[LDA against the same mixture] lithium calcium silicate (Li2CaSiO4) in I-42m, #121, compare: mixture: formation energy with respect to competing phases (LDA) = -26 meV/atom
[LDA against the same mixture] Mg2TiO6Te in P-3, #147, compare: mixture: formation energy with respect to competing phases (LDA) = 40 meV/atom
[LDA against the same mixture] Ti2GaC MAX phase in P63/mmc, compare: mixture: formation energy with respect to competing phases (LDA) = -29 meV/atom
[LDA against the same mixture] potassium nickel selenide (KNi2Se2) in I4/mmm, #139, compare: mixture: formation energy with respect to competing phases (LDA) = 7 meV/atom
[LDA against the same mixture] TaSCl3 in P-1, #2, compare: mixture: formation energy with respect to competing phases (LDA) = 39 meV/atom
[LDA against the same mixture] magnesium nickel fluoride (MgNiF6) in R-3, #148, compare: mixture: formation energy with respect to competing phases (LDA) = -106 meV/atom
[LDA against the same mixture] LiMgSbO4 in C2/m, compare: mixture: formation energy with respect to competing phases (LDA) = 32 meV/atom
[LDA against the same mixture] lithium iron sulfide (Li2Fe4S7) in P1, #1, compare: mixture: formation energy with respect to competing phases (LDA) = 217 meV/atom
[LDA against the same mixture] yttrium silver tin selenide (Y3Ag3Sn2Se8) in R-3m, #166, compare: mixture: formation energy with respect to competing phases (LDA) = 69 meV/atom
[LDA against the same mixture] SrAlO4B in P2_12_12_1, #19, compare: mixture: formation energy with respect to competing phases (LDA) = 42 meV/atom
[LDA against the same mixture] Ni-Ga-Al compound Ni2GaAl in Fm-3m, #225, compare: mixture: formation energy with respect to competing phases (LDA) = 5 meV/atom
[LDA against the same mixture] sodium lanthanum cadmium oxide (NaLa3CdO6) in R-3c, #167, compare: mixture: formation energy with respect to competing phases (LDA) = 29 meV/atom
[LDA against the same mixture] copper magnesium oxide (Cu2MgO4) in Fd-3m, #227, compare: mixture: formation energy with respect to competing phases (LDA) = 144 meV/atom
[LDA against the same mixture] Na2Mn3Cl8 in R-3m, compare: mixture: formation energy with respect to competing phases (LDA) = 7 meV/atom
[LDA against the same mixture] K2Si4S9 in P1, #1, compare: mixture: formation energy with respect to competing phases (LDA) = 35 meV/atom
[LDA against the same mixture] rubidium tetraselenotungstate (Rb2WSe4) in Pnma, #62, compare: mixture: formation energy with respect to competing phases (LDA) = 8 meV/atom